Calculated properties

[rev-vdW-DF2] wurtzite Si0.5Ge0.5(11-20) surface, H-terminated 7.9 Å slab: calculated band gap = 1.8 eV [experiment: Si0.5Ge0.5 (alloy, amorphous): optical gap 1.45 eV (film, hydrogenated a-Si,Ge:H, about 50 at.% Ge, glow discharge, Tauc plot)]